Calculated properties

r2SCAN meta-GGA gives the complex formed by interstitial F and C incorporated on the O sublattice in alpha-quartz SiO2 (P3_221) (defect charge of -1) (remark: such values missed their lab check; the frozen core may make Si's shifts 10 to 20% too large) an initial-state Si 2p binding-energy shift from the perfect crystal (one atom 2.1 Å from the defect's centre, the lower in value of 2 sorts there) of -2.13 eV, an initial-state Si 2p binding-energy shift from the perfect crystal (one atom 2.1 Å from the defect's centre, the higher in value of 2 sorts there) of -2.07 eV, an initial-state Si 2p binding-energy shift from the perfect crystal (one atom 3.0 Å from the defect's centre) of -0.73 eV and an initial-state Si 2p binding-energy shift from the perfect crystal (one atom 3.6 Å from the defect's centre) of -0.68 eV.
r2SCAN meta-GGA gives O incorporated on the C sublattice in 4H-SiC (4H structure, charge state 0, at the carbon site coordinated by 4 silicon atoms at 1.89 Å) (remark: such values missed their lab check; the frozen core may make Si's shifts 10 to 20% too large) an initial-state Si 2p binding-energy shift from the perfect crystal (mean over 2 atoms 1.7 Å from the defect's centre) of 0.50 eV, an initial-state Si 2p binding-energy shift from the perfect crystal (one atom 2.4 Å from the defect's centre, the lower in value of 2 sorts there) of 0.01 eV, an initial-state Si 2p binding-energy shift from the perfect crystal (one atom 2.4 Å from the defect's centre, the higher in value of 2 sorts there) of 0.07 eV, an initial-state Si 2p binding-energy shift from the perfect crystal (mean over 2 atoms 3.0 Å from the defect's centre) of 0.06 eV, an initial-state Si 2p binding-energy shift from the perfect crystal (one atom 3.4 Å from the defect's centre) of 0.02 eV and an initial-state Si 2p binding-energy shift from the perfect crystal (one atom 4.4 Å from the defect's centre) of 0.11 eV.
r2SCAN meta-GGA predicts that the complex formed by interstitial Ni and substitutional N in Si-I (defect charge of +1) (remark: such values missed their lab check; one k-point can split like atoms by about 0.3 eV; the frozen core may make Si's shifts 10 to 20% too large) has an initial-state Si 2p binding-energy shift from the perfect crystal (mean over 2 atoms 4.0 Å from the defect's centre) of 0.34 eV, an initial-state Si 2p binding-energy shift from the perfect crystal (one atom 4.3 Å from the defect's centre, the lower in value of 2 sorts there) of 0.19 eV, an initial-state Si 2p binding-energy shift from the perfect crystal (one atom 4.3 Å from the defect's centre, the higher in value of 2 sorts there) of 0.35 eV and an initial-state Si 2p binding-energy shift from the perfect crystal (one atom 5.6 Å from the defect's centre) of 0.49 eV.
r2SCAN meta-GGA gives the complex formed by interstitial H and interstitial H in beta-Si3N4 (P6_3/m) (defect charge of 0) (remark: such values missed their lab check; the frozen core may make Si's shifts 10 to 20% too large) an initial-state Si 2p binding-energy shift from the perfect crystal (mean over 3 atoms 2.7 Å from the defect's centre) of 0.01 eV, an initial-state Si 2p binding-energy shift from the perfect crystal (mean over 2 atoms 3.1 Å from the defect's centre) of 0.01 eV and an initial-state Si 2p binding-energy shift from the perfect crystal (one atom 3.9 Å from the defect's centre) of 0.02 eV.